Simulation summary

freestanding Hf0.5Zr0.5O2 membrane with (011) faces and 8 cation layers, derived from the polar oIII polymorph (Pca2_1), polar axis c, Hf and Zr in alternate planes, with 3 × (O replaced by NH) on each face per 37 Å² cell by HSE06 on r2SCAN+rVV10 geometries (remark: this method missed its lab check; it may have no barrier to the lower form; sensitive to the arrangement of H; only metastable; the k-mesh can miss a band edge) → ionisation energy (from the bulk band edge, polarization's positive face) 5.59 eV, ionisation energy (from the bulk band edge, polarization's negative face) 6.42 eV
a free-standing (001) film of 6 cation layers cut from monoclinic (P21/c) HfO2, with 1 HCl taken up on each face per 26 Å² cell by HSE06 on r2SCAN+rVV10 geometries (remark: not checked against measurements; sensitive to the arrangement of H; the k-mesh can miss a band edge) → ionisation energy (mean of both faces) 8.21 eV, electron affinity (mean of both faces) 2.87 eV, calculated band gap (counting any surface states) 5.34 eV
m-ZrO2 (100) slab in vacuum (P21/c, 6 cation layers), with 2 × (O added as a peroxide) on each face per 28 Å² cell by HSE06 on r2SCAN+rVV10 geometries (remark: not checked against measurements; the k-mesh can miss a band edge) → ionisation energy (mean of both faces) 8.73 eV, electron affinity (mean of both faces) 4.61 eV, calculated band gap (counting any surface states) 4.12 eV
freestanding AlN thin film with (110) surfaces and 9 cation layers derived from the Fm-3m rocksalt structure, bare by r2SCAN+rVV10 (remark: not checked against measurements; the k-mesh can miss a band edge) → ionisation energy (mean of both faces) 4.75 eV, electron affinity (mean of both faces) 3.16 eV, calculated band gap (counting any surface states) 1.58 eV